With DFT-r2SCAN, we obtain for cubic HfMgF6 (Fm-3m) a volume per atom of 16 Å³/atom.

With DFT-r2SCAN, we obtain for triclinic AlCsAs2Se4S (P1) a volume per atom of 31 Å³/atom.

Calculations on ilmenite-type ZnTiO3 (R-3) with DFT-HSE06 yield a volume per atom of 10 Å³/atom.

With DFT-r2SCAN, we obtain for tetragonal BeNaN (P4/nmm) a volume per atom of 9 Å³/atom.